Computed values

[PW91] In2NAs in P-4m2: ΔH_f = 0.11 eV/atom
[GFN1-xTB (tight binding)] Si2GeSn in P3m1, +1.6% biaxial strain in the (11-20) plane: atomic volume = 25.2 Å³ per atom
[GGA-PBEsol] AlBN2 in P3m1, biaxial ε_∥ = -2%, (0001) plane: static ε_r = 9.7
[LAK] Nb2ZrN3 in P2/m, using the Hf2ZrN3 cell parameters: electronic DOS in a window of about ±0.4 eV centered on the Fermi energy = 0.441 states/eV per atom
[r²SCAN] Hf2NbTi2C5 in Imm2, biaxially strained by +2% in the (001) plane, cell otherwise fixed: electronic DOS in a window of about ±0.2 eV centered on the Fermi energy = 0.202 states/eV per atom, strain energy = 17.87 meV per atom, direction-averaged in-plane stress σ_ip (positive for tension) = 12.21 GPa
[MACE-MPA-0+D3(BJ) (machine-learned potential)] Ba2Ta2O7 in Fd-3m: minimum optical phonon frequency ω_min at the Γ point (imaginary modes negative) = -92.11 cm⁻¹
[PBE+U] Mg17Eu2Ir4 in I-42m: ΔH_f = -0.20 eV/atom
[PET-OMat-S (machine-learned potential)] NiW2 in Fm-3m: atomic volume = 16.0 Å³ per atom
[GGA-PBEsol] La2Pt3Pd3 in P-4m2, biaxial ε_∥ = -2%, (100) plane: strain energy = 8.442 meV per atom, direction-averaged in-plane stress σ_ip (positive for tension) = -4.050 GPa
[r2SCAN+D3(BJ)] WMo3S8 in Pmm2: calculated band gap E_g = 0.99 eV
[GFN1-xTB (tight binding)] CuPt-ordered In2PAs, biaxial ε_∥ = +2%, (0001) plane: strain energy = 6.575 meV per atom, direction-averaged in-plane stress σ_ip (positive for tension) = 1.925 GPa
[r2SCAN+rVV10] MgCdS2 in R3m: calculated minimum direct band gap = 2.393 eV
[GGA-PBEsol] In2GaAlO6 in P-6m2 (remark: doubtful): hole effective mass m_h* harmonically averaged over directions = 1.802 m_0
[GGA-PBE] Cd2ZnS3 in C2, biaxially strained by +2% in the (001) plane, cell otherwise fixed: hole effective mass m_h* harmonically averaged over directions = 0.318 m_0
[GGA-PBE] ScMoMnCo in P4mm: magnetic moment = 0.28 μ_B/atom
[r2SCAN+D4] arsenic pentafluoride in I4/m, biaxial ε_∥ = +0.8%, (001) plane: strain energy = 0.123 meV per atom, direction-averaged in-plane stress σ_ip (positive for tension) = 0.190 GPa